Within r2SCAN+D3, alpha-Rh2O3 is found to have a formation energy of -0.89 eV/atom. When Rh2O3 (phase not stated) is measured, the formation enthalpy is -383 kJ/mol (298 K). hexagonal ReB2 [P63/mmc] was studied in r2SCAN+rVV10, where its formation energy equals -0.46 eV/atom. Within PBE0, reedmergnerite (NaSi3BO8) is found to have a formation energy of -2.77 eV/atom. rhombohedral CsGeCl3 was studied in rev-vdW-DF2, where its formation energy equals -1.53 eV/atom.